Calculated properties

OH-terminated SiO₂(101) (α-cristobalite, single silanols, 4.9 OH nm⁻²), etch step (*CH2)SiF3 + HCl(g) → *CH3 + SiClF3(g) (HCl breaking the last Si-C back bond), simulation cell of 1.63 nm² / r²SCAN+rVV10 (remark: not checked against measurements) / reactant adsorption energy (negative if bound): -0.44 eV / reaction energy from separated reactants to separated products: -0.52 eV / reaction energy from separated reactants to adsorbed products: -0.73 eV / desorption energy of the gas-phase product: 0.21 eV
InN (0001) growth surface, 2×2, with N adatoms and H surface coverage, reaction CH3(g) + H* → CH4(g) (abstraction by a radical) at a surface N adatom, A = 1.30 nm² per surface cell / HSE06-D3(BJ)//r²SCAN+rVV10 (remark: not checked against measurements; an electron probably moves on adsorption; the surface has already gained unpaired spins) / adsorption energy before reaction (negative if bound): -0.98 eV
clean (0001) surface of Co, reaction GaMe3 → GaMe2* + Me* (dissociative adsorption), A = 0.84 nm² per surface cell / RPBE//r²SCAN+rVV10 (remark: not checked against measurements) / adsorption energy before reaction (negative if bound): 0.39 eV / reaction energy relative to the separated reactants: -0.46 eV / reaction energy at the most stable site found, from separated reactants to product: -0.52 eV
clean GaSb(110), reaction Zn(CH3)2(g) → ZnCH3* + CH3* (dissociative adsorption; ZnCH3 goes to the Sb atom and CH3 to the Ga atom) at two bonded surface atoms (bare Ga and bare Sb), 1.58 nm² cell / HSE06-D3(BJ)//r²SCAN+rVV10 (remark: not checked against measurements) / adsorption energy before reaction (negative if bound): -0.85 eV / reaction energy relative to the separated reactants: -1.43 eV
clean AlN(10-10), reaction Al(CH3)3(g) → Al(CH3)2* + CH3* (dissociative adsorption; Al(CH3)2 goes to the N atom and CH3 to the Al atom) at two top atoms that face each other across a trough (bare Al and bare N), 1.23 nm² cell / HSE06-D3(BJ)//r²SCAN+rVV10 (remark: not checked against measurements) / adsorption energy before reaction (negative if bound): -3.25 eV / reaction energy relative to the separated reactants: -3.62 eV
monoclinic HfO₂(-111) hydroxylated to 2.3 terminal OH/nm² and 2.3 bridging OH/nm², reaction O-Mg(C5H5)* + H2O → O-Mg(OH)* + CpH (co-reactant's ligand exchange; following O-H* + MgCp2 → O-Mg(C5H5)* + CpH; the grafted Mg is bonded to two O and one OH of the surface), in-plane supercell area of 1.31 nm² / rev-vdW-DF2//r²SCAN+rVV10 (remark: not checked against measurements) / reactant adsorption energy (negative if bound): -1.28 eV / reaction energy from separated reactants to separated products: -0.19 eV / reaction energy from separated reactants to separated products at the most favorable site found: -0.40 eV / reaction energy from isolated reactants to adsorbed products (before desorption): -1.10 eV / desorption energy of the gas-phase product: 0.91 eV
hydrogen-passivated Ge(100)-2×1 surface with one hydrogen atom on each dimer atom, etch step (*Ge)2(*GeH)Ge• + SF4(g) → (*Ge)2(*GeH)GeF + SF3(g) (the dangling bond taking F from SF4), simulation cell of 1.28 nm² / rev-vdW-DF2//r²SCAN+rVV10 (remark: not checked against measurements) / reactant adsorption energy (negative if bound): -0.46 eV / reaction energy from separated reactants to adsorbed products: -1.31 eV
Si₀.₅Ge₀.₅(100) (2×1) reconstruction with one Cl on each atom of the dimers, etch step (*Ge)(*Si)GeCl2 + Cl(g) → (*Ge)GeCl3 + *Si• (Cl• breaking the Ge-Si back bond, from the Ge side; once the site has reacted with 1 Cl2), at a site where one Ge atom starts bonded to Cl at 2.18, Cl at 2.27, Si at 2.44, Ge at 2.53 Å, 1.22 nm² cell / rev-vdW-DF2//r²SCAN+rVV10 (remark: not checked against measurements; includes the strain of a crowded layer; one random arrangement of the alloy; without the halogen atom's spin-orbit coupling) / adsorption energy before reaction (negative if bound): -0.54 eV
zinc-blende-structure ZnS(110) with one H₂S on each top Zn, two intact for every one split into SH and H, reaction S-H* + SiMe3(NMe2) → S-SiMe3* + HNMe2 (first ligand exchange), A = 1.22 nm² per surface cell / ωB97M-V//r²SCAN+rVV10 (remark: not checked against measurements; a more strongly bound state lies off this path; the reference surface relaxed to a lower form) / adsorption energy before reaction (negative if bound): -0.56 eV
β-phase ZrF₄(100), ligand transfer F* + SiHCl(CH3)2 → H* + SiFCl(CH3)2, which hands H to a top Zr atom (originally bonded to 6 F), surface area of 1.54 nm² per cell / r²SCAN+rVV10 (remark: not checked against measurements) / adsorption energy before reaction (negative if bound): -0.70 eV / reaction energy from the separated reactants to the separated products: 1.00 eV / reaction energy from the separated reactants to the adsorbed products, before desorption: -0.14 eV / product desorption energy: 1.14 eV
bare Re(0001), reaction W(CO)6 → W(CO)5* + CO* (dissociative adsorption), 1.05 nm² cell / r²SCAN+rVV10 (remark: not checked against measurements) / adsorption energy before reaction (negative if bound): -3.68 eV / reaction energy relative to the separated reactants: -3.68 eV / reaction energy at the most stable site found, from separated reactants to product: -4.48 eV
β-Si₃N₄(0001) with surface densities of 6.0 NH₂/nm² and 6.0 NH/nm², etch step (*N)2(*NH)Si(NH2) + HCl(g) → (*N)2(*NH)SiCl + NH3(g) (HCl replacing NH2), surface area of 1.50 nm² per cell / ωB97M-V//r²SCAN+rVV10 (remark: not checked against measurements; a proton is already shared or passed in the adsorbed state) / adsorption energy before reaction (negative if bound): -0.97 eV
hydroxylated (001) surface of anatase TiO₂, bearing 4.7 terminal OH groups per square nanometre, reaction O-H* + Ti(OMe)4 → O-Ti(OMe)3* + MeOH (first ligand exchange), A = 1.28 nm² per surface cell / HSE06-D3(BJ)//r²SCAN+rVV10 (remark: not checked against measurements) / adsorption energy before reaction (negative if bound): -2.31 eV / reaction energy from separated reactants to separated products: -1.29 eV / reaction energy at the most stable site found, from separated reactants to separated products: -1.47 eV / reaction energy from separated reactants to adsorbed products, before desorption: -1.49 eV / desorption energy of the gaseous product: 0.20 eV
α-Al₂O₃(0001) bearing 5.1 terminal OH and 5.1 bridging OH per nm² (hydroxylated), reaction O-H* + AlCl3 → O-AlCl2* + HCl (first ligand exchange), in-plane supercell area of 1.37 nm² / RPBE//r²SCAN+rVV10 (remark: not checked against measurements; includes a rearrangement of the surface; other bonds change too) / reactant adsorption energy (negative if bound): -0.43 eV
amorphous Ta₂O₅ with a surface OH concentration of 4.7 per nm², reaction O-Zr(C5H5)(NMe2)2* + H2O → O-Zr(C5H5)(NMe2)(OH)* + HNMe2 (co-reactant's ligand exchange; following O-H* + ZrCp(NMe2)3 → O-Zr(C5H5)(NMe2)2* + HNMe2; the grafted Zr is bonded to one O of the surface; one surface proton has also moved), A = 1.27 nm² per surface cell / r²SCAN+rVV10 (remark: not checked against measurements; one patch of a glass that a learned potential made; the starting surface has a lower form) / adsorption energy before reaction (negative if bound): -1.04 eV / reaction energy at the most stable site found, from separated reactants to separated products: -0.53 eV
clean GaAs (111)A substrate with the (2×2) surface structure, reaction Al(CH3)3(g) → Al(CH3)2* + CH3* (dissociative adsorption; Al(CH3)2 goes to the As atom and CH3 to the Ga atom) at two bonded surface atoms (bare Ga and bare As), A = 1.66 nm² per surface cell / rev-vdW-DF2//r²SCAN+rVV10 (remark: not checked against measurements) / adsorption energy before reaction (negative if bound): -0.61 eV / reaction energy relative to the separated reactants: -0.98 eV